Simulation summary

O-vacancy–F complex near the interface of SiO$_{2}$ on the basal polar faces of 4H-SiC, 0.7 Å into the a-SiO$_{2}$ from interface 2, (000$\bar{1}$) C face of 4H-SiC in contact with SiO$_{2}$ / TASK (remark: one site in one model; one charge is only metastable; its depth differs with its charge; the same calculation in HSE06 missed its lab check) / thermodynamic charge-state transition energy (+1/0) measured from the valence band top of 4H-SiC: -0.79 eV